Calculated properties

[PBEsol + Landauer transport] (31-41) twin interface in WC-type TaN (remark: the same calculation in r2SCAN missed its lab check on pure metals' clean boundaries; sensitive to the cell, as the crystal has few channels): RA = 40.6 fΩ m², average electron reflection coefficient = 64.5 %, conductance per area from the Landauer formula = 0.01590 ×10¹⁵ S/m²
[PBE0-D4//rev-vdW-DF2] solid Pt(C10H5F7NO)2 (C10H5F7NO has SMILES [O-]C(=Cc1ccccn1)C(F)(F)C(F)(F)C(F)(F)F), molecular crystal, space group P21/c, Z = 2 in the primitive cell, hypothetical structure based on the Pd analogue (remark: the same calculation in rev-vdW-DF2 missed its lab check on differences between like compounds; melting and decomposition are ignored; this method overstates metal-organics' vapor pressures, on average over tenfold; a very soft mode may overstate the entropy and pressure): vapour pressure at 25 °C expressed as log₁₀(p/Pa) = -7.4, vapour pressure at 175 °C expressed as log₁₀(p/Pa) = 1.2, vapour pressure at 225 °C expressed as log₁₀(p/Pa) = 2.9, vapour pressure at 275 °C expressed as log₁₀(p/Pa) = 4.3, T_subl at p_sat = 1 Torr = 473 K